When a surface Zn atom (bonded to 4 O; 1.3 Å below the adsorbate-free surface's top heavy atom; one of 2 alike) beside the adsorbed product of the step O-ZnMe* + H2O → O-Zn(OH)* + CH4 (earlier: ZnMe2 binds at O-H and loses Me as CH4) on hydroxylated wurtzite ZnO(0001), with 5.6 bridging OH per nm² (coverage 0.92 per nm²) is calculated with HSE06 ΔSCF on r2SCAN+rVV10 geometries (remark: its lab check passed, but had no case like this; the slab has an unscreened polarization field; the slab's own field lowers the top's lines by roughly 0.2 eV against the substrate's; the product may have lower forms), the core-level Zn 2p3/2 binding-energy shift (relative to the substrate's own line) is 0.39 eV.